Calculated properties

At the rev-vdW-DF2 level, the band of the rock of CH3 bonded to Si (mixed with the antisymmetric Si-C stretch of CH3 bonded to Si; motion of the slab's own bonds; the 3rd highest in wavenumber of 3 such; 2 modes per cell) at the reacting site before the step O-SiMe3* + ZrCp(NMe2)3 → O-Zr(C5H5)(NMe2)2* + SiMe3(NMe2) (earlier: SiMe3(NMe2) binds at O-H and loses NMe2 as HNMe2) on α-cristobalite SiO2(101) with 4.9 single silanols per nm² (1.6 nm² cell) (remark: such values missed their lab check in r2SCAN+rVV10; less sure, as it couples to atoms that were held) shows an intensity-weighted ⟨ν̃_harm⟩ of 659 1/cm.